First-principles data

Within PBEsol+DMFT, cubic TiTaNbIr (#216) ((001) biaxial strain, ε = -1%) is found to have a largest lasting moment of a d shell in the paramagnet of 0.179 μB, a largest instantaneous moment of a d shell of 1.725 μB and a mass enhancement of the quasiparticles of 1.099.

CuBrCl (P2/m) was studied in PBEsol+DMFT, where its largest lasting moment of a d shell in the paramagnet equals 0.055 μB, its largest instantaneous moment of a d shell equals 0.417 μB and its mass enhancement of the quasiparticles equals 1.018.

TiPd2 (I4/mmm) (-3% uniaxial strain along [001]) was studied in PBEsol+DMFT, where its largest lasting moment of a d shell in the paramagnet equals 0.145 μB, its largest instantaneous moment of a d shell equals 1.594 μB and its mass enhancement of the quasiparticles equals 1.111.

tetragonal ordered Ba<sub>0.5</sub>Ca<sub>0.5</sub>NiSi (#99) was studied in PBEsol+DMFT, where its largest lasting moment of a d shell in the paramagnet equals 0.063 μB, its largest instantaneous moment of a d shell equals 0.972 μB and its mass enhancement of the quasiparticles equals 1.101.

Within PBEsol+DMFT, orthorhombic ordered CoAlSi<sub>0.5</sub>Ge<sub>0.5</sub> (#74) is found to have a largest lasting moment of a d shell in the paramagnet of 0.246 μB, a largest instantaneous moment of a d shell of 1.339 μB and a mass enhancement of the quasiparticles of 1.406.

Within PBEsol+DMFT, orthorhombic Ba<sub>2</sub>CuO<sub>3</sub> (#71) is found to have a largest lasting moment of a d shell in the paramagnet of 0.048 μB, a largest instantaneous moment of a d shell of 0.689 μB and a mass enhancement of the quasiparticles of 1.200.

trigonal SrNiTeO<sub>6</sub> (#149) ((0001) biaxial strain, ε = +1.2%) was studied in PBEsol+DMFT, where its largest lasting moment of a d shell in the paramagnet equals 0.010 μB and its largest instantaneous moment of a d shell equals 1.179 μB.

Zr3Au6Fe2Co (C2/m) was studied in PBEsol+DMFT, where its largest lasting moment of a d shell in the paramagnet equals 0.274 μB, its largest instantaneous moment of a d shell equals 1.869 μB and its mass enhancement of the quasiparticles equals 1.182.

cubic ZrIrCoAl (#216) ((001) biaxial strain, ε = +2.4%) was studied in PBEsol+DMFT, where its largest lasting moment of a d shell in the paramagnet equals 0.764 μB, its largest instantaneous moment of a d shell equals 1.547 μB and its mass enhancement of the quasiparticles equals 2.383.

Within PBEsol+DMFT, tetragonal ScZrCoZn (#99) (under +1.5% shear between [001] and [100]) is found to have a largest lasting moment of a d shell in the paramagnet of 0.482 μB, a largest instantaneous moment of a d shell of 1.504 μB and a mass enhancement of the quasiparticles of 1.385.

IrNi2MgB (P4/mmm) was studied in PBEsol+DMFT, where its largest lasting moment of a d shell in the paramagnet equals 0.049 μB, its largest instantaneous moment of a d shell equals 0.978 μB and its mass enhancement of the quasiparticles equals 1.302.

Within PBEsol+DMFT, monoclinic Sc<sub>2</sub>Co<sub>2</sub>RuIr (#12) is found to have a largest lasting moment of a d shell in the paramagnet of 0.466 μB, a largest instantaneous moment of a d shell of 1.540 μB and a mass enhancement of the quasiparticles of 1.507.

Within PBEsol+DMFT, tetragonal Cu<sub>2</sub>MnI<sub>4</sub> (#121) (using the Cu<sub>2</sub>CoI<sub>4</sub> cell parameters) is found to have a largest lasting moment of a d shell in the paramagnet of 4.841 μB and a largest instantaneous moment of a d shell of 4.858 μB.

cubic Ni<sub>2</sub>AuAg (#225) was studied in PBEsol+DMFT, where its largest lasting moment of a d shell in the paramagnet equals 0.429 μB, its largest instantaneous moment of a d shell equals 1.010 μB and its mass enhancement of the quasiparticles equals 2.900.

trigonal ordered Hf<sub>0.5</sub>Ti<sub>0.5</sub>SnC<sub>2</sub> (#156) was studied in PBEsol+DMFT, where its largest lasting moment of a d shell in the paramagnet equals 0.043 μB and its largest instantaneous moment of a d shell equals 1.447 μB.

Within PBEsol+DMFT, tetragonal BaFe<sub>2</sub>PAs (#107) (+1.5% [100] uniaxial strain) is found to have a largest lasting moment of a d shell in the paramagnet of 0.318 μB, a largest instantaneous moment of a d shell of 1.770 μB and a mass enhancement of the quasiparticles of 1.459.